Simulation summary

| crystal | space group | system | theory | remark | result |
|---|---|---|---|---|---|
| Bi2 La1 Mg1 Ni2 | P3̄m1 | - | r2SCAN meta-GGA | - | density of states N(E) averaged over approximately E_F ± 0.2 eV 0.574 states/eV per atom |
| Y2AsTe | R-3m | on the lattice of Y2PTe | r2SCAN-L | - | density of states N(E) averaged over approximately E_F ± 0.2 eV 0.368 states/eV per atom; Fermi velocity averaged over the Fermi surface 6.215 10⁵ m/s |
| Nb1 Sc2 Zn1 | P4/mmm | - | DFT (PBEsol) | - | density of states N(E) averaged over approximately E_F ± 0.2 eV 0.890 states/eV per atom; Fermi velocity averaged over the Fermi surface 2.933 10⁵ m/s; Voigt–Reuss–Hill shear modulus 40.14 GPa; E_VRH 105.1 GPa; elastic stiffness coefficient c11 135.7 GPa; elastic stiffness coefficient c12 54.92 GPa |
| Al3 As1 In1 N3 | R3m | -0.75% (0001) biaxial strain | DFT (PBEsol) | - | density of states N(E) averaged over approximately E_F ± 0.2 eV 0.131 states/eV per atom; strain energy 0.917 meV atom⁻¹; ⟨σ_∥⟩ (tension positive) -1.686 GPa |
| Al1 In1 Zr2 | I4/mmm | same cell size and shape as Zr₂ZnIn | HISS | - | density of states N(E) averaged over approximately E_F ± 0.2 eV 0.513 states/eV per atom; Fermi velocity averaged over the Fermi surface 5.940 10⁵ m/s |
| Mg2ScPd3 | P4/mmm | -1.5% uniaxial strain along [110] | rev-vdW-DF2 | - | density of states N(E) averaged over approximately E_F ± 0.2 eV 0.448 states/eV per atom; tension-positive uniaxial stress -2.050 GPa |
| Hf3ZrCN3 | Pm-3m | - | AM05 | - | density of states N(E) averaged over approximately E_F ± 0.2 eV 0.268 states/eV per atom |
| BaCoNiP2 | I-4m2 | - | HSE06 hybrid DFT | - | density of states N(E) averaged over approximately E_F ± 0.2 eV 0.356 states/eV per atom; spin polarization around the Fermi energy 30.77 %; Voigt–Reuss–Hill shear modulus 51.71 GPa; E_VRH 127.5 GPa; elastic stiffness coefficient c11 178.7 GPa; elastic stiffness coefficient c12 11.72 GPa |
| Mo4 W5 | I4/mmm | - | optPBE-vdW | - | density of states N(E) averaged over approximately E_F ± 0.2 eV 0.531 states/eV per atom |
| Ga3 Ir1 La1 | I4mm | - | vdW-DF-C09 | - | density of states N(E) averaged over approximately E_F ± 0.2 eV 0.573 states/eV per atom |
| Cs2 F5 Zn1 | P4/mmm | -1% (001) biaxial strain | r2SCAN meta-GGA | doubtful: the average over energy may be far from the value at the Fermi level itself, and can even change the other way | density of states N(E) averaged over approximately E_F ± 0.2 eV 0.859 states/eV per atom |
| Ni1 Ta1 | P4/nmm | - | r2SCAN meta-GGA | - | density of states N(E) averaged over approximately E_F ± 0.2 eV 0.503 states/eV per atom; Fermi velocity averaged over the Fermi surface 4.559 10⁵ m/s; direction-averaged Drude plasma frequency 4.843 eV; intraband plasma energy for polarisation parallel to the basal plane 5.234 eV; ħω_p,c 3.946 eV; (ρλ)_avg over directions 10.63 10⁻¹⁶ Ω m² |
| Nb2 Ni1 | Fmmm | - | DFT-LDA | - | density of states N(E) averaged over approximately E_F ± 0.2 eV 0.838 states/eV per atom; Fermi velocity averaged over the Fermi surface 4.461 10⁵ m/s |
| Co1 Ni1 Pt1 Si3 | R3m | - | SG4 | - | density of states N(E) averaged over approximately E_F ± 0.2 eV 0.515 states/eV per atom |
| Mo1 Nb1 Ta1 W1 | I4/mmm | - | optPBE-vdW | - | density of states N(E) averaged over approximately E_F ± 0.2 eV 0.649 states/eV per atom |
| In3Al2N3As2 | R3m | - | DFT (PBEsol) | doubtful | density of states N(E) averaged over approximately E_F ± 0.2 eV 0.170 states/eV per atom |
| Pt2 S3 Se3 Ta1 | P3m1 | -1.6% strain applied along the [11̄00] axis | rMS-RPBEl | - | density of states N(E) averaged over approximately E_F ± 0.2 eV 0.228 states/eV per atom |
| C1 Mn2 Si2 Y2 | C2/m | at 1.5 GPa | r2SCAN meta-GGA | - | density of states N(E) averaged over approximately E_F ± 0.2 eV 0.477 states/eV per atom; spin polarization around the Fermi energy -18.66 %; maximum atom-resolved spin moment 1.792 μ_B |
| Mo1 Si2 V1 | Pmm2 | - | HSE06 hybrid DFT | - | density of states N(E) averaged over approximately E_F ± 0.2 eV 0.421 states/eV per atom; Fermi velocity averaged over the Fermi surface 4.771 10⁵ m/s |
| C1 Sb1 Zr6 | R3̄ | - | DFT (PBEsol) | - | density of states N(E) averaged over approximately E_F ± 0.2 eV 0.776 states/eV per atom; Voigt–Reuss–Hill shear modulus 51.10 GPa; E_VRH 132.9 GPa; elastic stiffness coefficient c11 178.7 GPa; elastic stiffness coefficient c12 65.85 GPa; elastic stiffness coefficient c13 79.12 GPa |
| 1T-tantalum ditelluride | P3̄m1 | - | DFT-LDA | - | density of states N(E) averaged over approximately E_F ± 0.2 eV 0.625 states/eV per atom; Fermi velocity averaged over the Fermi surface 4.885 10⁵ m/s |
| NbRh4Al5 | P4/mmm | - | DFT-LDA | - | density of states N(E) averaged over approximately E_F ± 0.2 eV 0.301 states/eV per atom |
| Ga1 Mn1 | P2₁3 | - | PBEsol+SOC | - | density of states N(E) averaged over approximately E_F ± 0.2 eV 0.859 states/eV per atom; maximum atom-resolved spin moment 2.854 μ_B; largest magnitude of the atomic orbital moment μ_L 0.016 μ_B |
| Mg2TeH2 | I4/mmm | - | DFT-LDA | - | density of states N(E) averaged over approximately E_F ± 0.2 eV 0.128 states/eV per atom |